Crystal & Space group & Theory & Theoretical band gap [eV] \\
\hline
F$_6$KLaOTi & P2$_1$, No. 4 & r2SCAN meta-GGA & 4.18 \\